r2SCAN meta-GGA gives a (110)-oriented HfPdZn2 surface (F-43m) (6.7 Å film) a surface energy of 1.58 J/m².
DFT (PBEsol) predicts that a (001)-oriented Sc2As surface (P4/nmm) (14.8 Å film) has a surface energy of 1.18 J/m².
r2SCAN meta-GGA predicts that the (101) surface of RhNi2Zn3 (P4/mmm) (5.5 Å film) has a surface energy of 2.12 J/m².
r2SCAN meta-GGA predicts that the (100) surface of Pt2NiZn (I4/mmm) (5.8 Å film) has a surface energy of 2.03 J/m².
r2SCAN meta-GGA gives the (10-10) surface of Pb4Cd2Se5Te (P-3m1) (7.4 Å film) a surface energy of 0.40 J/m².
HISS gives the (10-10) surface of Sc4RhPd2Ga (R-3m) (5.3 Å film) (remark: doubtful: it includes the strain energy of another functional's geometry) a surface energy of 1.54 J/m².
HISS predicts that a (001)-oriented YPt4Ge surface (Pmma) (6.8 Å film) (remark: doubtful: it includes the strain energy of another functional's geometry) has a surface energy of 1.05 J/m².
HSEsol gives the (001) surface of RbZnI3 (C2/m) (17.5 Å film) (remark: doubtful: it includes the strain energy of another functional's geometry) a surface energy of 0.04 J/m².
PBEsol+D3(BJ) gives the (11-20) surface of Hg2ZnSe3 (P3m1) (10.5 Å film) (remark: doubtful: it includes the strain energy of another functional's geometry) a surface energy of 0.49 J/m².
r2SCAN+rVV10 predicts that a (100)-oriented Mg2AgAlS4 surface (I-42m) (14.2 Å film) has a surface energy of 1.07 J/m².
DFT-LDA predicts that a (110)-oriented Cs2Rh2NiS4 surface (Fmmm) (7.6 Å film) (remark: doubtful: it includes the strain energy of another functional's geometry) has a surface energy of 1.02 J/m².
PET-MAD-S 1.6 (machine-learned potential) predicts that a (001)-oriented TaRh surface (P2/m) (4.5 Å film) has a surface energy of 2.20 J/m².